{"compound": "AgRuCa₄", "space_group": "C2/c, monoclinic", "method": "r2SCAN", "EFG tensor eigenvalue Vzz for Ru [×10²¹ V/m²]": -9.89, "EFG asymmetry (Ru)": 0.15, "size of the Ru NMR quadrupolar coupling CQ [MHz]": 110, "highest pure quadrupole resonance frequency of ruthenium [MHz]": 32.9, "EFG tensor eigenvalue Vzz for Ag [×10²¹ V/m²]": -2.81, "EFG asymmetry (Ag)": 0.93}
{"compound": "FeTlF₃", "space_group": "Cmmm, orthorhombic", "method": "HSE06", "magnitude of the largest Fe magnetic moment within atomic spheres [Bohr magnetons]": 3.50}
{"compound": "RuCoLa₆Ca₂", "space_group": "Fm3̄m, cubic", "method": "r2SCAN", "bare Drude plasma energy [eV]": 2.58, "lowest plasmon excitation energy [eV]": 9.84, "plasmonic figure of merit −ε′/ε″ at 633 nm": 0.11, "opaque-surface solar absorptance α_sol [%]": 40, "daylight transmission at 10 nm thickness [%]": 29, "average interband dielectric loss factor ε″ over the 800–2500 nm band": 39}
{"compound": "In₆ZnSr", "space_group": "P4/mmm, tetragonal", "method": "r2SCAN", "size of the Zn NMR quadrupolar coupling CQ [MHz]": 0.546, "highest pure quadrupole resonance frequency of zinc [MHz]": 0.164}